{"formula": "CaPu2Br6", "sg": "C2/m", "xc": "r²SCAN+rVV10 shifted to the HSE06 gap", "index of refraction for b-polarized light (589 nm)": 1.36, "nc(589 nm)": 1.91, "refractive index na at 589 nm": 1.99}